Simulation summary

1. PtCuAu (space group Cmcm): r²SCAN states at the Fermi level 0.42 per eV per atom
2. ruthenium copper antimonide RuCuSb6 (space group C2/m): r²SCAN+rVV10 states at the Fermi level 0.37 per eV per atom
3. Ca-Mg compound Ca5Mg4 (space group C2/m): r²SCAN states at the Fermi level 0.88 per eV per atom
4. La-Ni-Ga compound La2Ni3Ga (space group Fmmm): r²SCAN states at the Fermi level 0.80 per eV per atom
5. cesium indium zirconium chloride CsIn2ZrCl8 (space group P-1): r²SCAN+rVV10 states at the Fermi level 0.25 per eV per atom
6. La-Ni-Al compound La3Ni4Al7 (space group C2/m): r²SCAN states at the Fermi level 0.49 per eV per atom
7. Pd6PtAu5 (space group Cmmm): r²SCAN states at the Fermi level 0.84 per eV per atom
8. Ti-Mo-Pt compound Ti3Mo2Pt (space group P4/mmm): r²SCAN states at the Fermi level 0.94 per eV per atom
9. nickel zirconium antimonide Ni2ZrSb (space group P63/mmc): r²SCAN states at the Fermi level 0.71 per eV per atom
10. Hf-Cu-Sn compound HfCuSn2 (space group P4/nmm): r²SCAN states at the Fermi level 0.47 per eV per atom
11. PtGe13Si17P (space group P1): r²SCAN states at the Fermi level 0.15 per eV per atom
12. titanium palladium antimonide TiPd9Sb2 (space group P4/mmm): r²SCAN states at the Fermi level 0.60 per eV per atom